Computed values

With r2SCAN ΔSCF on r2SCAN+rVV10 geometries, we obtain for a surface Mg atom (bonded to 5 O, and to Cl of the adsorbate; 0.1 Å above the adsorbate-free surface's top heavy atom; one of 3 alike) beside intact adsorbed Si2Cl6 on clean MgO(100) (coverage 0.71 per nm²) (remark: its lab check passed, but had no case like this; a bond of the surface opens) a XPS chemical shift of Mg 2p3/2 from the substrate component of 0.77 eV, an initial-state contribution to the Mg 2p3/2 core-level shift relative to the substrate peak of 0.65 eV and a final-state contribution to the Mg 2p3/2 core-level shift relative to the substrate peak of 0.12 eV.